gaseous Ni(CH2CHCH2)(CH3CH2O); PW6B95-D3(BJ)//ωB97X-D3(BJ); relative energy of the triplet state (singlet taken as zero): 31.5 kJ mol⁻¹